Computed values

With r²SCAN+rVV10, we obtain for Zn<sub>4</sub>MnTe<sub>4</sub>Se (space group I-4, #82) a mean electron effective mass of 0.64 electron masses.

With r²SCAN, we obtain for Ti5Si (space group P-62m) an elastic constant (C11) of 188 GPa, an elastic constant (C12) of 106 GPa, an elastic constant (C13) of 92.4 GPa, an elastic constant (C33) of 218 GPa and an elastic constant (C44) of 80.6 GPa.

Calculations on MnFeSbO6 (space group P42nm) with r²SCAN+U shifted to the HSE06 gap yield a refractive index at long wavelengths of 2.34, an electronic permittivity of 5.49, a refractive index at 589 nm of 2.48, a birefringence at long wavelengths of 0.155, a birefringence at 589 nm of 0.171 and a Abbe number of 11.

Calculations on ScCo<sub>2</sub>RuB (space group P4/mmm, #123) with r²SCAN yield a mean Bader basin volume (Sc) of 10.0 Å³, a mean Bader basin volume (Co) of 13.2 Å³, a mean Bader basin volume (Ru) of 17.9 Å³ and a mean Bader basin volume (B) of 7.4 Å³.